First-principles data

According to r²SCAN, Y3Ir2Ag (P4/mmm, #123) has a real part of the dielectric constant at a wavelength of 633 nm of -6.7 and an imaginary part of the dielectric function at 633 nm of 11.
According to r²SCAN, NbVMo4 (P4/mmm, #123) has a real part of the dielectric constant at a wavelength of 633 nm of 0.78 and an imaginary part of the dielectric function at 633 nm of 27.
At the r²SCAN level, Ca2Ga2Ge (C2/m, #12) shows a real part of the dielectric constant at a wavelength of 633 nm of 6.9 and an imaginary part of the dielectric function at 633 nm of 23.
At the r²SCAN level, TiTa3Nb4 (P4/mmm, #123) shows a real part of the dielectric constant at a wavelength of 633 nm of -3.8 and an imaginary part of the dielectric function at 633 nm of 12.
At the r²SCAN level, Fe3Co (Cmmm, #65) shows a real part of the dielectric constant at a wavelength of 633 nm of -4.2 and an imaginary part of the dielectric function at 633 nm of 19.
According to r²SCAN, Mg2PtAg (P4/mmm, #123) has a real part of the dielectric constant at a wavelength of 633 nm of -14 and an imaginary part of the dielectric function at 633 nm of 9.4.
According to r²SCAN+rVV10, Au2Bi3 (P21/m, #11) has a real part of the dielectric constant at a wavelength of 633 nm of -16 and an imaginary part of the dielectric function at 633 nm of 20.
According to r²SCAN, LaCuZn (Pmma, #51) has a real part of the dielectric constant at a wavelength of 633 nm of -12 and an imaginary part of the dielectric function at 633 nm of 11.
According to r²SCAN, TmPtGa (Pnma, #62) has a real part of the dielectric constant at a wavelength of 633 nm of -1.4 and an imaginary part of the dielectric function at 633 nm of 11.
According to r²SCAN, Ca2PdPt3Al4 (P-4m2) has a real part of the dielectric constant at a wavelength of 633 nm of -13 and an imaginary part of the dielectric function at 633 nm of 12.
At the r²SCAN level, YIr3B (Pm-3m, #221) shows a real part of the dielectric constant at a wavelength of 633 nm of 11 and an imaginary part of the dielectric function at 633 nm of 14.
According to r²SCAN, MnRuSi2 (P4/mmm, #123) has a real part of the dielectric constant at a wavelength of 633 nm of 8.0 and an imaginary part of the dielectric function at 633 nm of 9.5.
At the r²SCAN level, MgRuSi (I4mm) shows a real part of the dielectric constant at a wavelength of 633 nm of 12 and an imaginary part of the dielectric function at 633 nm of 23.
At the r²SCAN+rVV10 level, Eu2PBr (R-3m) shows a real part of the dielectric constant at a wavelength of 633 nm of 5.8 and an imaginary part of the dielectric function at 633 nm of 2.8.
At the r²SCAN+rVV10 level, BaCu3Te3 (P63/m, #176) shows a real part of the dielectric constant at a wavelength of 633 nm of 6.3 and an imaginary part of the dielectric function at 633 nm of 1.0.
According to r²SCAN, MgPt4Zn8 (I4/mmm, #139) has a real part of the dielectric constant at a wavelength of 633 nm of -9.6 and an imaginary part of the dielectric function at 633 nm of 8.2.